Mg2BrCl3, 2D sheet by PBEsol → conduction band minimum below the vacuum level 3.05 eV
In2GeSiO7 [Cm] by PBEsol → ρ 5.351 g cm⁻³, mean nearest-neighbour distance 1.763 Å, a-axis lattice constant 6.602 Å, unit cell dimension b 8.770 Å, unit cell dimension c 4.848 Å, lattice parameter β (conventional cell) 102.0 degrees
Ag2Cd [Immm], (001) surface, 9.0 Å film by PBE → DOS near EF (about ±0.2 eV) 0.277 states/eV per atom
vanadium dioxide(R) by r2SCAN → DOS near EF (about ±0.4 eV) 0.449 states/eV per atom, electron spin polarization in an energy window around EF 99.21 %, largest on-site spin moment 1.110 Bohr magnetons
copper(II) selenide [P4/nmm], 2D sheet, 2-layer by PBEsol+D3(BJ)+SOC → vacuum work function 5.51 eV
ZrTiSi2 [Pmn2_1], Ge dopant on a Si site (next to 2 Si, 3 Ti and 4 Zr), 1/16 substitution by r2SCAN → substitution energy E_sub 0.32 eV
(010) PdNiGe2 surface [P2_1/m], d_slab = 5.2 Å by rev-vdW-DF2 → vacuum work function 4.64 eV
PdNi [R-3m], Co dopant on a Ni site, 1/16 substitution by SCAN → DOS near EF (about ±0.4 eV) 0.499 states/eV per atom, electron spin polarization in an energy window around EF -32.21 %, net spin magnetic moment per cell 19.15 Bohr magnetons, largest on-site spin moment 2.065 Bohr magnetons
HfZrSe2Te2 [P2/m], 2D sheet, 1 monolayer by r2SCAN+D3(BJ) → DOS near EF (about ±0.2 eV) 0.108 states/eV per atom
Ag2PbHfSe4 [C2] by PBEsol → calculated energy band gap 1.26 eV
(101) Hf4NiP surface [P4/mcc], d_slab = 6.0 Å by PBEsol → vacuum work function 3.67 eV
ilmenite-type lithium niobate, F dopant on an O site, 1/24 substitution by PBEsol → a-axis lattice constant 5.205 Å, unit cell dimension c 14.21 Å, average bond length at the dopant site (4 nearest neighbors) 2.242 Å, ΔV/V (per-atom volumes) 0.452 %
Mg6S2Se3Te [Pm] by MACE-MPA-0 (machine-learned potential) → ΘD (elastic) 267.8 K
Ca3La3Cd2 [R-3m] by SevenNet-l3i5 (machine-learned potential) → bulk modulus 24 GPa
Zn2HfSnO6 [R3], neutral Zn vacancy defect (site 2 of 2), vs. pure elements, 40 atoms/cell by r2SCAN (remark: doubtful: it includes the strain energy of another functional's geometry) → defect formation energy 5.95 eV
SnSiO4 [Cmmm], N dopant on an O site (4-fold site), 25% N doping by r2SCAN (remark: doubtful) → largest on-site spin moment 0.630 Bohr magnetons
perovskite MgGeO3 [Pnma], (001) surface, 5.0 Å film by WC → conduction band minimum below the vacuum level 3.85 eV
Ge3Si3N8 [P-6], neutral Ge vacancy defect, simulation box of 28 atoms by mBJ → net spin magnetic moment per cell 4 Bohr magnetons, largest on-site spin moment 0.614 Bohr magnetons
stannite-type CuZn2GaS4, Al dopant on a Zn site, 1/8 substitution by r2SCAN → substitution energy E_sub 1.18 eV
Ag3Pt [Pm-3m] by PBEsol → speed of sound (shear waves, polycrystal) 1.801 km s⁻¹, ΘD (elastic) 239.3 K
PdCuSi3Ge [R3m] by PBE (remark: doubtful: the cell and its end members may not have kept one structure) → formation energy referenced to the R-3m phases of PdCuSi4 and PdCuGe4 18.51 meV per atom
HfTiSi4 [F222] by PET-OMat-S (machine-learned potential) → shear modulus (VRH average) 90.94 GPa, modulus of elasticity (Hill average) 222.5 GPa
(010) CsBaI3 surface [Pnma], d_slab = 10.5 Å by WC → specific surface energy 0.23 J/m^2
MgZnSi2O6 [R3], neutral Mg vacancy defect, vs. pure elements, 40 atoms/cell by MACE-MPA-0+D3(BJ) (machine-learned potential) → defect formation energy 7.25 eV
andalusite (Al2SiO5), Sn dopant on an Al site (5-fold site), 1/8 substitution by SevenNet-0+D3(BJ) (machine-learned potential) → substitution energy E_sub 5.85 eV
FeB-type TiSi [Pnma] by PBE → DOS near EF (about ±0.2 eV) 0.286 states/eV per atom
(0001) hcp silver surface, d_slab = 9.5 Å by PBEsol → DOS near EF (about ±0.2 eV) 0.303 states/eV per atom
Zn3SO2 [Cmc2_1] by PBE → a-axis lattice constant 10.44 Å, unit cell dimension b 5.970 Å, unit cell dimension c 5.619 Å, ρ 4.936 g cm⁻³, mean nearest-neighbour distance 2.071 Å, average distance from S to its 4 nearest neighbors 2.344 Å
MnFe6Co [P4/mmm], Ir dopant on a Co site, 1/4 substitution by PBE → substitution energy E_sub 0.13 eV
magnesium telluride, (10-10) surface slab, around 7 angstroms thick, outermost tellurium swapped out for sulfur by PBEsol+D4 → ionization potential 5.41 eV
potassium tungstate [C2/m], neutral K vacancy defect (site 2 of 2), simulation box of 28 atoms by HSEsol → calculated largest gap near EF 5.723 eV, calculated HOMO-LUMO gap 0.046 eV, net spin magnetic moment per cell 1 Bohr magnetons, largest on-site spin moment 0.267 Bohr magnetons
InAlTe2 [P-6m2] by PET-OMat-S+D3(BJ) (machine-learned potential) → formation enthalpy -0.27 eV atom⁻¹